{"formula": "a layer of atomic F on the Ru/Si-terminated CsCl-type RuSi(110) surface", "case": "9.6 F atoms/nm²", "xc": "r2SCAN+rVV10 on rescaled rev-vdW-DF2 geometries", "remark": "the same calculation in rev-vdW-DF2 missed its lab check on pure metals; metastable, as a structure with another adatom moved lies lower", "mean adsorption energy per F atom (F taken from gaseous HF minus ½ H2, negative if exothermic) [eV]": -0.76}